First-principles data

Q: What does PBE give for a 2D sheet of Ge2SSe (remark: doubtful)?
A: The lattice constant b is 4.327 Å.

Task: estimate the PBE+D3(BJ) result for SiTiN2F2 (space group Cmmm) (remark: doubtful).
Answer: lattice constant b 7.557 Å

Task: estimate the PBEsol result for TlCuO (space group Cmme) (remark: doubtful).
Answer: lattice constant b 8.536 Å and c-axis length 3.883 Å

Q: What does LDA give for TaNbO5 (space group Pm) (at 12 gigapascals) (remark: doubtful)?
A: The lattice constant b is 3.556 Å and the average nearest-neighbor distance is 1.875 Å.